First-principles data

DD-r2SCAN run on monoclinic ZrO2 (P21/c), Cr on Zr's site, net spin 0 μB at charge +2 and 1 μB at charge +1 (remark: the same atoms are lower as another defect; the spin is unsure; a lower electronic state was found; such values missed their lab check) finished: Franck–Condon relaxation energy in charge state +2 after a vertical transition from charge state +1 = 1.19 eV, S (q = +2, from the q = +1 geometry) = 27, effective phonon energy at charge +2, +2/+1 configuration coordinate = 39 meV, Franck–Condon relaxation energy in charge state +1 after a vertical transition from charge state +2 = 1.26 eV, S (q = +1, from the q = +2 geometry) = 37, effective phonon energy at charge +1, +2/+1 configuration coordinate = 29 meV
LAK on r2SCAN geometries run on amorphous In-Ga-Zn oxide (In:Ga:Zn = 3:1:1), H atom (neighbours Ga at 1.67 Å (which has 4 O), In at 2.03 Å (5 O); nearest O at 2.50 and 2.64 Å) at an O vacancy holding two H (charge +2; as one H on metal and a hydroxyl; the missing O was bonded to 3 In and 1 Ga; nearest metals Ga at 1.7 Å, In at 2.3 Å, In at 2.6 Å, In at 2.9 Å and In at 3.3 Å) (remark: such values missed their lab check, which had only other elements; a learned potential made the glass) finished: ²H quadrupolar coupling constant (C_Q) = 0.061 MHz, EFG asymmetry parameter η = 0.29
r2SCAN+rVV10 run on α-cristobalite SiO2(101) with 4.9 single silanols per nm², C atom (in C2F4; bonded to 2 F and C, and to O of the surface) of reacted C2F4 (turned into C2HF4O (with OH from the slab, on Si)), coverage 0.61 per nm² (remark: other products may be lower) finished: min. C-F bond distance = 1.35 Å, longest C–F bond = 1.37 Å, C–C bond length = 1.53 Å, C(adsorbate)-O(surface) bond distance = 1.36 Å, height relative to the topmost heavy atom of the surface before adsorption = 1.2 Å
ωB97X-D3(BJ) run on gas-phase reaction Si(CH3)2(N(CH3)2)2 + SiCl(OSiH3)3 → SiCl(CH3)2(N(CH3)2) + Si(OSiH3)3(N(CH3)2), second reactant: a molecular model of a chloride; surface modeled: silica finished: internuclear separation of the reacting Si–N bond in the first reactant = 1.73 Å, Si-N Mayer BO (reacting bond, reactant 1) = 1.09, Hirshfeld stockholder charge of the first reactant's silicon atom = 0.43 e, length of the reacting Si–Cl bond in the second reactant = 2.06 Å, Mayer bond order of the reacting Si-Cl bond in the second reactant = 1.12, q(Si) (Hirshfeld, reacting atom of reactant 2) = 0.57 e
r2SCAN+rVV10 run on non-polar orthorhombic (Pbcn) HfO2 with uncompensated vacancies on 3.12% of the O sites, clamped to the polar phase's (001) plane at 0% biaxial strain, in its own lowest orientation, Hf32O62 cell finished: average AIM (Bader) charge of Hf = 2.66 e, average AIM (Bader) charge of O = -1.37 e
rev-vdW-DF2 run on TaCl5* + H* -> TaCl4* + HCl* step on the Al-terminated Al3Ta(110) slab (remark: this method missed its lab check; only an estimate, as no saddle converged) finished: ETS − EIS, with the reactants adsorbed separately as the initial state = 0.77 eV
r2SCAN+rVV10 run on freestanding (101)-oriented Hf0.5Zr0.5O2 thin film 8 cation layers thick, cut from the ferroelectric orthorhombic Pca2_1 phase, polarized along c, alternating planes of hafnium and zirconium, 3 oxygen per 37 Å² of each face exchanged for 2 fluorine apiece (remark: not checked against measurements) finished: separation of cation layers 1 and 2 (layer 1 at the face with positive polarization charge) = 1.724 Å, separation of cation layers 2 and 3 (layer 1 at the face with positive polarization charge) = 2.105 Å, separation of cation layers 3 and 4 (layer 1 at the face with positive polarization charge) = 1.739 Å, separation of cation layers 4 and 5 (layer 1 at the face with positive polarization charge) = 1.834 Å, separation of cation layers 5 and 6 (layer 1 at the face with positive polarization charge) = 1.890 Å, separation of cation layers 6 and 7 (layer 1 at the face with positive polarization charge) = 1.872 Å
PBEsol ΔSCF on r2SCAN+rVV10 geometries run on amorphous Al2O3 bearing 7.2 fluorine atoms per square nanometer, N atom (bonded to 2 H and N) of intact adsorbed N2H4, at a coverage of 0.90/nm² (remark: not checked against measurements; one small patch, and a learned potential made the glass; the surface is metastable, as it has a lower form) finished: N 1s core-level shift (CLS) from the line of N with bonds to 2 H and to N in gas-phase N2H4 = 1.15 eV
LDA run on tetragonal P42/nmc ZrO2 with La substituting 6.25% of the cation sites and F substituting 3.12% of the anion sites, zero stress, one Zr30La2O62F2 special quasirandom structure (SQS) (remark: the same calculation in r2SCAN+rVV10 missed its lab check) finished: average clamped static dielectric constant = 38.5, lowest principal static dielectric constant at constant strain = 22.2, intermediate principal static κ at fixed strain = 46.2, largest principal low-frequency dielectric constant, clamped (fixed strain) = 47.1
r²SCAN run on tungsten monocarbide (P-6m2), WC-type phase, under pure shear stress on (10-10) along [-12-10] finished: strain normal to the shear plane at 1.4% shear strain = 0.0 %, strain normal to the shear plane at 3.5% shear strain = 0.1 %, strain normal to the shear plane at 7% shear strain = 0.5 %, strain normal to the shear plane at 10.5% shear strain = 1.1 %, strain normal to the shear plane at 14% shear strain = 1.8 %, strain normal to the shear plane at 17.5% shear strain = 2.7 %
LDA run on monoclinic (P21/c) Hf0.5Zr0.5O2 with Si on 6.25% of the cation sites, clamped to the polar phase's (111) plane at -2% biaxial strain, in its own lowest orientation, one quasi-random Hf15Zr15Si2O64 cell (remark: not checked against measurements; the monoclinic phase is strongly distorted) finished: average clamped static dielectric constant = 23.1, static permittivity normal to the film at fixed strain, with its long axis at about 55° to the film's normal, its twofold axis at about 55° to the film's normal and the normal within its acute angle = 20.1, mean electronic dielectric constant = 5.06, lowest principal static dielectric constant at constant strain = 16.4, intermediate principal static κ at fixed strain = 21.4, largest principal low-frequency dielectric constant, clamped (fixed strain) = 31.4
r²SCAN run on cuprite dicopper oxide, interstitial hydrogen atom (H_i), lowest formation energy configuration for each q (remark: the supercell may bias an open shell's anisotropy; not checked against measurements) finished: P_min (q = 0), lowest principal value of the elastic dipole tensor Pij (P > 0 for expansion) = 1.0 eV, second-largest principal component of the elastic dipole tensor for charge state 0 (positive if the defect expands the lattice) = 1.0 eV, elastic dipole tensor, max. principal value (q = 0, > 0 for expansion) = 2.6 eV
HSE06 run on SiO2/Si(001) (model 2), Si dangling bond (backed by three Si, a model of the Pb1 centre) near the interface, 1.1 Å on the silicon side of interface no. 2 (remark: one site in one model; this method failed its lab check) finished: ε_vert(0→-1) − EV(Si) = 1.39 eV, E(q = -1, geometry of q = 0) − E(q = -1, relaxed geometry) = 0.27 eV, ε_vert(-1→0) − EV(Si) = 0.69 eV, E(q = 0, geometry of q = -1) − E(q = 0, relaxed geometry) = 0.43 eV, offset ΔQ of the potential energy minima in the configuration coordinate diagram, 0/-1 = 2.8 amu^½ Å
HSE06 (partly with r2SCAN force constants) + T-matrix and Boltzmann transport run on gallium(III) arsenide, arsenic-site silicon (Si_As), q = -1, defect density 1×10²⁰ cm⁻³, without phonon-carrier scattering (remark: the same calculation in r2SCAN missed its lab check on dopants that give free carriers; the defect's scattering is probably a little low) finished: phononic thermal conductivity kph at 200 K = 59.4 W/(m·K), phononic thermal conductivity kph at 400 K = 29.1 W/(m·K), phononic thermal conductivity kph at 600 K = 18.9 W/(m·K)
HSE06 run on tetragonal strontium titanium oxide (I4/mcm), vacancy–vacancy complex (v_O–v_Ti), charge -1, spin 1/2, on the O site with 4 Sr and 2 Ti at a mean 2.49 Å, about C1 symmetry, nucleus: Sr with 11 O at 2.49 to 2.92 Å, 2.49 Å from the atom with the most spin (remark: this charge is never the stable one; some of the distortion may be the host's own; the isotropic part lacks core polarization) finished: ⁸⁷Sr principal hyperfine coupling constant of smallest magnitude = 2.70 MHz, principal HFCC A(⁸⁷Sr), intermediate in magnitude = 3.48 MHz, largest-magnitude principal value of the ⁸⁷Sr hyperfine tensor = 3.63 MHz
ωB97M-V//ωB97X-D3(BJ) run on the gas-phase dissociative ionization e⁻ + HfH2F → HfHF + H⁺ + 2 e⁻ (remark: not checked against measurements; a structure keeps a stray imaginary mode; spin-contaminated) finished: 0 K thermochemical threshold energy = 16.62 eV
rev-vdW-DF2 run on oxygen-assisted abstraction N2H4* + O* → NH2NH* + OH* on Ru(0001) precovered with 9.8 O per nm², slab area 1.02 × 10⁻¹⁴ cm² per cell (remark: this method missed its lab check on clean surfaces' barriers; the layer rearranges into a higher form than its reference, and a lower one may exist) finished: ETS − EIS, with the reactants adsorbed separately as the initial state = 0.77 eV, Ea of the reverse step, with the products adsorbed apart as the reference = 0.95 eV, coverage-induced shift of the transition-state energy from its clean-surface value, both relative to the gas phase = 0.88 eV
PBE0-D3(BJ)/SMD//B3LYP-D4 run on the aqueous reaction H2O + GeH(OH)3 → H2 + Ge(OH)4, undissociated molecules at 1 mol/L in pure water, no explicit solvent (remark: checked against only a few measurements) finished: change in Gibbs energy on reaction at 25 °C = -10.3 kJ mol⁻¹
ωB97M(2) with measured sublimation enthalpies and rev-vdW-DF2's formation energy of the solid run on reaction Co(iPr-dad)2(g) + 2 SiH2I2(g) → CoSi2(s) + 3 CH3CCH(g) + 2 CH3CN(g) + 1/2 C2H4(g) + 2 HCN(g) + 5 H2(g) + 4 HI(g), iPr-dad: 1,4-diisopropyl-1,4-diazabutadiene (remark: the same calculation in ωB97M-V missed its lab check) finished: heat of reaction at 298 K (ΔH) = 11.60 eV
rev-vdW-DF2 run on SiF* + H* → HF* + Si* on Mo(110) (remark: this method missed its lab check) finished: ETS − EIS, with the reactants adsorbed separately as the initial state = 2.54 eV
ωB97X-D3(BJ) run on gaseous GaMe2(AsH3)⁺, singlet, cation of: (arsine)dimethylgallium finished: net atomic charge of gallium in the Hirshfeld scheme = 0.61 e, Hirshfeld charge per methyl ligand = -0.03 e, Hirshfeld charge on the arsine ligand = 0.44 e
harmonic transition-state theory on RPBE//rev-vdW-DF2 run on reaction Al(N(CH3)2)2* + TiCpCl3* → Al(N(CH3)2)2Cl* + TiCpCl2* on Al-terminated Al3Ti(110) finished: log10 of the site-normalized forward rate constant in s⁻¹ at unit coverages, 200 °C = 3.4, log10 of the site-normalized forward rate constant in s⁻¹ at unit coverages, 300 °C = 4.8, log10 of the site-normalized forward rate constant in s⁻¹ at unit coverages, 400 °C = 5.8, log10 of the reverse rate constant in s⁻¹ at 300 °C, per site at unit coverages = 1.6
optB88-vdW//rev-vdW-DF2 run on OSiO(a) → SiO(a) + O(a) on the Si-terminated (10-12) face of NbSi2 (remark: the same calculation in rev-vdW-DF2 missed its lab check; the surface itself rearranges; the barrier may be too low, as DFT didn't follow the whole path) finished: ETS − EIS, with the adsorbed reactant as initial state = 0.53 eV
HSE06-D3(BJ)//r2SCAN+rVV10 run on bare Ge(100) showing the p(2×2) buckled-dimer structure, reaction Hf(NMe2)3* → Hf(NMe2)2* + NMe2* (further dissociation; following Hf(NMe2)4 → Hf(NMe2)3* + NMe2*; the grafted Hf is bonded to three Ge of the surface), slab model with a 1.28 nm² lateral cell (remark: not checked against measurements) finished: ΔE_rxn = 2.13 eV, reaction energy to the product at the most stable site found = 1.33 eV
rev-vdW-DF2//r2SCAN+rVV10 run on a-Si3N4 with 4.3 NH2/nm² and 4.3 NH/nm², reaction Mo(CO)6 → MoC6O6(NH2)* (in which the surface's Si-N bond parts, with what it took from the surface in brackets) at a full inhibitor layer of butanoic acid (bound by nPrCOOH + NH2* → C4H7O2* + NH3; 4.3 per nm²), 1.16 nm² of surface per supercell (remark: not checked against measurements; an unconfirmed saddle; its edge-sharing tetrahedra may be unusually reactive; one patch of a glass that a learned potential made; the slab has a lower form) finished: saddle-point energy relative to the isolated reactants = 2.01 eV, surface reaction barrier starting from the adsorbed state = 2.40 eV, change in transition-state energy due to the inhibitor (inhibited − uninhibited, most favorable site on each) = 0.97 eV
HSE06 ΔSCF on r2SCAN geometries run on zinc(II) oxide, indium–vacancy complex (In_Zn–v_O), charge +1, atom: In with 3 O at 2.13 to 2.15 Å, part of the defect (remark: such values missed their lab check, which had only other elements) finished: In 3d core-level binding energy shift relative to substitutional In on the Zn site in charge state +1 = -0.40 eV
DD-PBE0 on HSE06 geometries run on 4H-carborundum (P63mc), aluminum–vacancy complex (Al_Si–v_C), 4H polytype, charge 0, spin 1/2, on the hexagonal site of C and the quasi-cubic site of Si, about Cs symmetry, nucleus: Al with 3 C at 1.96 to 1.97 Å, part of the defect, 3.11 Å from the atom with the most spin finished: e²qQ/h of ²⁷Al = 21.7 MHz, net spin within the atom's Voronoi cell = 0.025 electrons
r2SCAN+rVV10 run on ZrO2 in the polar orthorhombic Pca2_1 structure with Al replacing 6.25% and Ce replacing 3.12% of the cations, charge-balanced by vacancies on 1.56% of the O sites, zero pressure, single Zr29Al2CeO63 SQS realization, lowest switching path found with all atoms free to move independently, 32 f.u. (remark: not checked against measurements) finished: switching barrier Eb = 17.6 meV per formula unit
RPBE//r2SCAN+rVV10 run on iridium (111) surface, bare before adsorption, with 11.8 × 10¹⁴ S atoms/cm² adsorbed, periodic surface cell, 0.76 nm² in area (remark: a rebuilt layer, which a real surface needn't reach; r2SCAN+rVV10 missed its lab check on level shifts) finished: E_vac − EF = 4.69 eV, change in surface work function compared with the surface before modification = -0.67 eV
detailed balance with unit sticking on optB88-vdW//rev-vdW-DF2 run on SiF4 adsorbate on (021)-oriented C49 TiSi2 terminated by its Si plane (lattice constants a < c < b) (remark: the same calculation in rev-vdW-DF2 missed its lab check on binding energies) finished: log10(kd/s⁻¹) for desorption at 200 °C = 12.5, log10(kd/s⁻¹) for desorption at 300 °C = 12.8, log10(kd/s⁻¹) for desorption at 400 °C = 13.0
B2GP-PLYP-D3(BJ)//ωB97X-D3(BJ) run on gas-phase PF3⁺ formation via e⁻ + RhH(PF3)3 → RhH(PF3)2 + PF3⁺ + 2e⁻ (remark: not checked against measurements) finished: 0 K thermochemical threshold energy = 13.13 eV
ωB97M-V/SMD//B3LYP-D4 run on Si–N bond-breaking reaction between H3PO4 and Si(NHSiH3)2(NH2)-NHSiH3 (silicon nitride in the cluster approximation) under aqueous conditions, 3 additional explicit water molecules, 1 M etchant, associative mechanism (remark: this method missed its lab check) finished: electronic energy ΔE of the product complex referenced to the free reactants = -138.4 kJ mol⁻¹